Computed values

[DFT-LDA] GaAg3 [P-6m2, #187]: cell volume per atom = 15.9 Å³ per atom
[r²SCAN] Hg5Se2Te3 [R3m, #160], same cell size and shape as Cd5Se2Te3: average nearest-neighbor distance = 2.743 Å, avg. NN distance at the Hg site (4 neighbors) = 2.769 Å
[HSE] δ-Pd2Al3, ε_biax = +1% in the (11-20) plane: computed bandgap = 0.00 eV
[DFT-LDA] CdZn4SSe4 [R3m, #160]: computed bandgap = 0.61 eV
[r2SCAN+D3(BJ)] CaY2F8 [C2/m]: ΔHf = -4.36 eV/atom
[PET-OMAD-S (machine-learned potential)] Mo2SiGe [Pmmm]: VRH shear modulus G = 61.97 GPa, modulus of elasticity (Hill average) = 168.3 GPa, Poisson's ratio νH in the Hill approximation = 0.358, speed of sound (longitudinal, polycrystalline) = 5.808 km/s, S-wave velocity of the polycrystalline material = 2.731 km/s, θD^el = 374.2 K
[PET-OMat-S (machine-learned potential)] NiAlH6 [R-3, #148]: bulk elastic modulus = 35 GPa
[PET-MAD-S 1.6 (machine-learned potential)] Ca3Zn2P4 [C2/m]: lowest zone-center optical phonon frequency (negative if imaginary) = 104.6 cm-1
[r2SCAN+SOC] Cs5H3F2 [C2/m] (remark: doubtful: it includes the strain energy of another functional's geometry): ΔHf = -1.30 eV/atom
[rVV10] Pt2SSe3 [Cm], at 4 GPa: density of states N(E) averaged over approximately EF ± 0.2 eV = 0.221 states/eV per atom
[TPSS] Rh3Sn [Pm-3m, #221]: cell volume per atom = 15.1 Å³ per atom
[PET-MAD-S 1.6 (machine-learned potential)] RbLiGeF6 [P312, #149], under +3.6% shear between [0001] and [1-100]: strain energy Es = 1.015 meV per atom, shear component of the stress tensor = 0.589 GPa
[PBEsol+D3(BJ)] CuC4N2H4Cl2 [C2/m, #12], at p = 6 GPa: magnetic moment per atom = 0.08 μB per atom
[WC] AlB3N4 [P-4m2, #115], under uniaxial strain of -1.5% in the [110] direction: cell volume per atom = 6.9 Å³ per atom
[PET-MAD-S 1.6 (machine-learned potential)] CsNaZrF6 [P312, #149]: lowest zone-center optical phonon frequency (negative if imaginary) = 52.59 cm-1
[MACE-MPA-0 (machine-learned potential)] Ga3AlSbAs3 [Pm, #6]: lowest zone-center optical phonon frequency (negative if imaginary) = 50.79 cm-1
[r2SCAN+D3(BJ)-ATM] Sb2O2S [Pnnm]: cell volume per atom = 17.0 Å³ per atom
[PET-OMat-S (machine-learned potential)] AgCd2GaSe4 [I-4, #82]: ΔHf = -0.53 eV/atom
[r²SCAN] Na5BiF8 [C2/m, #12]: computed bandgap = 5.38 eV
[LAK] HfRu2TiO8 [Cmm2, #35], same cell size and shape as HfZr2TiO8: density of states N(E) averaged over approximately EF ± 0.4 eV = 0.487 states/eV per atom
[rev-vdW-DF2] Mg2SCl2 [P-3m1]: c33 = 37.77 GPa, c44 = 8.40 GPa, Poisson's ratio νH in the Hill approximation = 0.258
[r²SCAN] Mg3CoMn6O16 [P3m1, #156] (remark: not the ground state): speed of sound (longitudinal, polycrystalline) = 7.661 km/s, S-wave velocity of the polycrystalline material = 4.092 km/s, θD^el = 629.0 K
[r²SCAN] ScCuAg [I4mm, #107]: mass per unit volume = 7.164 g/cc, average nearest-neighbor distance = 2.780 Å, a = 3.401 Å, c = 8.671 Å, avg. NN distance at the Cu site (10 neighbors) = 2.812 Å
[GGA-PBEsol] In2PAs [P3m1, #156], ε_biax = +2.4% in the (0001) plane: lowest zone-center optical phonon frequency (negative if imaginary) = 36.55 cm-1
[r²SCAN] Ba2ScO3F [P4/nmm], -0.8% uniaxial strain along [001] (remark: without LO-TO splitting): ω_max(Γ) = 601 cm-1
[r2SCAN+D3(BJ)-ATM] Na2YBiO4 [P2/m, #10], at p = 7.5 GPa: cell volume per atom = 13.2 Å³ per atom
[MACE-MPA-0 (machine-learned potential)] Tl4H2SeSBr2 [Pm, #6]: largest normal-mode wavenumber at the simulation cell's Brillouin-zone center = 2420 cm-1, energy relative to the composition-weighted average of Tl2HSBr and Tl2HSeBr in their P21/m forms = 0.719 meV per atom
[r²SCAN] Mo3As [Pm-3n, #223]: resistivity ρ at 300 K = 22.7 uOhm cm
[GGA-PBEsol] MnFeIr6Al4 [C2/m, #12]: cell volume per atom = 13.4 Å³ per atom
[rev-vdW-DF2] 1T-HfSe2 [P-3m1], +1.2% shear strain between [1-100] and [11-20]: strain energy Es = 0.528 meV per atom, shear component of the stress tensor = 0.573 GPa
[r²SCAN] Ir5Ni [P4/mmm, #123]: a = 2.710 Å, c = 11.12 Å, mass per unit volume = 20.74 g/cc, average nearest-neighbor distance = 2.641 Å, average bond length from Ni to its 12 closest atoms = 2.624 Å
[GGA-PBEsol] CaZn2AlSi [I-4m2, #119]: lowest zone-center optical phonon frequency (negative if imaginary) = 105.0 cm-1, 300 K lattice-scattering resistivity in the basal plane = 7.525 uOhm cm, phonon-limited electrical resistivity ρc at room temperature = 68.22 uOhm cm, λe-ph = 0.215, 300 K electron mean free path = 20.00 nm